Computed values

Mg-doped BP (F-43m, 3.12% of B sites substituted, 1.3×10²¹ cm⁻³), periodic array of neutral dopants, at the undoped r2SCAN lattice, no spin-orbit coupling by TASK on r2SCAN geometries (remark: the same calculation in HSE06 missed its lab check) → theoretical energy gap change of the dopant-free host with an equal number of holes in a homogeneous neutralizing background 0.020 eV, optical effective mass for the same hole doping modelled by a uniform neutralising background instead of dopants 0.374 m_0, unscreened plasma energy E_p of the host crystal with the same hole density compensated by jellium instead of dopant ions 2.22 eV
Q³ α-cristobalite SiO2(101) surface (4.9 SiOH nm⁻²), band of the scissor of CH2 bonded to two C (one mode per cell) at the reacting site after the step O-H* + SiMe3(NC4H8) → O-SiMe2(NC4H8)* + CH4, 1.6 nm² cell by r2SCAN+rVV10 (remark: such values missed their lab check in r2SCAN+rVV10; the product may have lower forms) → harmonic vibrational frequency 1475 cm⁻¹, harmonic wavenumber after deuteration (H → D) 1078 cm⁻¹
a-HfO2 (6.7 OH/nm²), surface O atom (bonded to H and Hf, and to Zn of the adsorbate; donating an H bond to O; 0.1 Å below the adsorbate-free surface's top heavy atom) beside the adsorbed product of the step O-H* + ZnEt2 → O-ZnEt* + C2H6, coverage 0.84 per nm² by r2SCAN on r2SCAN+rVV10 geometries (remark: one small patch, and a learned potential made the glass; the product may have lower forms) → Q_Bader of O (ground state) -1.31 e, O Bader charge (core-hole state, incl. hole charge) -0.84 e
gallium zinc oxide (amorphous, 1 Ga per 1 Zn), Ga atom (bonded to 4 O; 3.22 Å from the defect) at interstitial H (charge -1; as H on metal; nearest metals Zn at 1.7 Å, Zn at 1.7 Å, Zn at 2.8 Å, Zn at 3.1 Å and Ga at 3.2 Å) by r2SCAN meta-GGA (remark: such values missed their lab check; a learned potential made the glass; usually not the lowest form at this charge; the sign means little, as η is near 1) → C_Q(⁷¹Ga) -15.7 MHz, quadrupolar asymmetry parameter η_Q 0.94
gallium zinc oxide (amorphous, 5 Ga per 1 Zn), O atom (bonded to 3 Ga; 3.83 Å from the defect) at interstitial H (charge +1; as a hydroxyl; nearest metals Ga at 2.3 Å, Zn at 2.4 Å, Zn at 2.8 Å, Ga at 3.0 Å and Ga at 3.3 Å) by r2SCAN meta-GGA (remark: such values missed their lab check; a learned potential made the glass) → oxygen-17 quadrupolar coupling C_Q 5.91 MHz, quadrupolar asymmetry parameter η_Q 0.38
ZrSiO4 (zirconium silicate) (I41/amd, #141), aluminum atom occupying a silicon lattice site adjacent to a phosphorus atom occupying a silicon lattice site, charge 0, Cs symmetry by r2SCAN meta-GGA → interatomic distance d_P–O from the defect P, averaged over 4 adjacent O atoms 1.538 Å, net μ_spin 0 μ_B
bare Si(111)-2×2 with adatoms, band of the antisymmetric B-H stretch of BH3 bonded to Si (2 modes per cell) at the reacting site after the step B2H6(g) → BH3* + BH3(g) (at an adatom and the nearest rest atom (bare Si and bare Si)), 1.5 nm² cell by r2SCAN+rVV10 (remark: not checked against measurements; the product may have lower forms) → IR intensity per cell with the field normal to the surface 0.0 km/mol
antipolar o-ZrO2 (Pbca) with Ce substituted at 12.5% of the cation sites, clamped to the polar phase's (001) plane at +2% biaxial strain, in its own lowest orientation, one quasi-random Zr28Ce4O64 cell by DFT-LDA (remark: not checked against measurements) → shortest pseudocubic lattice parameter 4.961 Å, length of the middle pseudocubic axis 5.169 Å, maximum pseudocubic lattice parameter 5.348 Å
diamond (carbon), beryllium substitutional adjacent to a single vacancy, net spin 0 μB at charge 0 and 1 μB at charge -1 by r2SCAN meta-GGA → mass-weighted displacement ΔQ between charge states 0 and -1 0.94 amu^½ Å, maximum ionic displacement between the 0 and -1 charge states 0.29 Å
Al-doped InSb (F-43m, 4.5×10²⁰ cm⁻³, 3.12% of In sites substituted), periodic array of neutral dopants, at the undoped r2SCAN+rVV10 lattice, no spin-orbit coupling by r2SCAN meta-GGA (remark: not checked against measurements) → scattering potential of the dopant for conduction electrons (product of cell volume and r.m.s. matrix element, wave vector change 0.83 Å⁻¹, 0.74 eV from the band edge) 32 eV Å³
reaction SiOC(CH3)(CHC(CH3)(O))* → acac* + Si* on Sc/Si-terminated ScSi(010) (axes c < a < b), acac: acetylacetonate by r2SCAN+rVV10//rev-vdW-DF2 (remark: not checked against measurements) → reaction energy relative to isolated adsorbed species, without coadsorbate interactions -1.03 eV
gallium zinc oxide (amorphous, 1 Ga per 5 Zn), Zn atom (bonded to 3 O; to 4 O without the defect; 3.96 Å from the defect) at interstitial H (charge -1; as a hydroxyl; nearest metals Zn at 2.4 Å, Zn at 2.5 Å, Zn at 2.5 Å, Zn at 2.6 Å and Ga at 2.8 Å) by r2SCAN meta-GGA (remark: not checked against measurements; a learned potential made the glass; metals trap two of the electrons, and in HSE06 such forms are almost never as stable as charge +1; includes a lasting rearrangement of the glass; without the cell's charged background, about 0.2 eV higher per unit of positive charge; with the core hole its sign may differ) → initial-state zinc 1s core-electron binding energy minus its mean value in the film without defects 0.43 eV, initial-state Zn 1s core-level binding energy shift relative to the same atom in the defect-free structure 0.47 eV
unsupported 5-cation-layer ZrO2 (111) slab cleaved from the cubic Fm-3m phase, at +3% biaxial strain, bare, held to its symmetry by r2SCAN+rVV10 (remark: this method missed its lab check; keeps its phase only while its symmetry is held) → bulk-referenced out-of-plane strain between cation planes 1 and 2 (labeled from the surface, two-face average) -1.7 %, bulk-referenced out-of-plane strain between cation planes 2 and 3 (labeled from the surface, two-face average) 0.4 %
HfO2:(Y,P) in the polar Pca2₁ phase, on 6.25% and 6.25% of cation sites respectively, stress-free, one quasi-random Hf28Y2P2O64 cell by r2SCAN meta-GGA (remark: not checked against measurements) → bulk modulus (Voigt–Reuss–Hill average) 178 GPa, Hill average of the shear modulus, μ_H 72 GPa
zinc blende gallium phosphide (F-43m, #216), sulfur atom occupying a phosphorus lattice site adjacent to a sulfur atom occupying a phosphorus lattice site, charge +1, spin 1/2, about C2v symmetry, nucleus: P with 4 Ga at 2.36 Å, 5.97 Å from the atom with the most spin, mean of 4 alike by PBEsol on HSE06 geometries (remark: this charge is never the stable one) → Voronoi spin population of the atom 0.009 electrons
cubic yttria (Ia-3, #206), zinc atom occupying an yttrium lattice site, charge -2, spin 1/2, on the Y site with 6 O at a mean 2.28 Å, about C1 symmetry, nucleus: O with 1 Zn at 2.01 Å and 3 Y at 2.23 to 2.29 Å, 2.01 Å from the atom with the most spin by PBEsol on HSE06 geometries (remark: this charge is never the stable one) → isotropic ¹⁷O hyperfine constant A_iso -55.2 MHz, ¹⁷O dipolar hyperfine coupling T (A∥ = a_iso + 2T) -9.71 MHz, C_Q(¹⁷O) -2.30 MHz, Voronoi spin population of the atom 0.073 electrons
indium gallium oxide (amorphous, 3 In per 1 Ga), In atom (bonded to 6 O; 2.53 Å from the defect) at an O vacancy (charge +2; the missing O was bonded to 2 In and 1 Ga; nearest metals Ga at 2.3 Å, In at 2.5 Å, In at 2.5 Å, Ga at 2.6 Å and In at 2.9 Å) by r2SCAN meta-GGA (remark: not checked against measurements; a learned potential made the glass; without the cell's charged background, about 0.2 eV higher per unit of positive charge; with the core hole its sign may differ) → initial-state indium 1s core-electron binding energy minus its mean value in the film without defects 0.18 eV, initial-state In 1s core-level binding energy shift relative to the same atom in the defect-free structure 0.08 eV
ordered Hf0.5Zr0.5O2 (Pc, #7), nitrogen atom occupying an oxygen lattice site adjacent to an yttrium atom occupying a zirconium lattice site, polar orthorhombic phase, Hf and Zr in alternate (001) planes, charge +2, on the O site with 2 Hf at 2.04 to 2.13 Å and 1 Zr at 2.17 Å by r2SCAN meta-GGA → O Bader charge (mean of 2 atoms, 3.8 Å from defect centre) -1.33 e, net atomic charge from Bader analysis for one O atom 4.0 Å from the center of the defect -1.34 e, net atomic charge from Bader analysis for one O atom 4.4 Å from the center of the defect -1.32 e, net atomic charge from Bader analysis for one O atom 4.6 Å from the center of the defect -1.32 e, net atomic charge from Bader analysis for one Zr atom 4.7 Å from the center of the defect 2.68 e
the reaction SiH2I2* → SiHI2* + H* on Si-terminated tetragonal WSi2(112) precovered with 4.8 CH3 per nm², 1.24 nm² cell by r2SCAN+rVV10//rev-vdW-DF2 (remark: the same calculation in rev-vdW-DF2 missed its lab check on clean surfaces' barriers; the surface itself rearranges; the layer rearranges into a higher form than its reference, and a lower one may exist; it binds differently on the clean surface) → E_TS(covered) − E_TS(clean), both relative to the gas phase 1.28 eV
Ni (nickel) (Fm-3m, #225), isolated [111] wire in vacuum, 0.56 nm in diameter,, 14 atoms per repeat by RPBE on rescaled PBEsol geometries (remark: this method missed its lab check on elements' work functions) → work function 4.13 eV
MgO(100) surface without adsorbates, one impact of a neutral 5 eV H atom, incident along the normal, aimed at a point 0.1 Å from the highest Mg atom, on a line that passes 0.10 Å from Mg at the top and 0.09 Å from O 2.1 Å below the top, slab at 0 K, at the moment of the greatest force on the projectile by r2SCAN meta-GGA (remark: not checked against measurements; one trajectory, not a mean) → potential energy relative to the slab at rest and the projectile at infinity 4.78 eV
gaseous Zr(NHtBu)(OMe)2, name: (tert-butylamido)dimethoxozirconium by ωB97M-V//ωB97X-D3(BJ) (remark: not checked against measurements) → AEA 0.21 eV
BN (boron nitride) (F-43m, #216), primary knock-on nitrogen atom, bonded to 4 B, 184-atom cell at 0 K, kicked about 3° off [110], 33° from pointing at a bonded neighbour, on a line that passes 0.1 Å from the N atom 2.5 Å ahead, one trajectory after a recoil of 29.7 eV by r2SCAN meta-GGA (remark: not checked against measurements) → max. PE over trajectory frames (perfect lattice taken as zero) 24.25 eV
the second transition state in the aqueous cleavage of the W-N bond of WO2(OH)-NHWO2OH (a cluster model of the oxidised surface of a nitride of W) by F⁻, 3 further explicit waters, etchant at 1 mol/L, a path on which the metal first binds the new group; at this point: W-N breaks by B3LYP-D4/C-PCM → W–N_LG distance (LG: leaving group) 3.514 Å, imaginary frequency magnitude 80 cm⁻¹